The (110) surface of Pt5Zn4Ga [P4/mmm] (8.0 Å film) was studied in DFT-r2SCAN, where its surface energy γ equals 1.6 J/m2.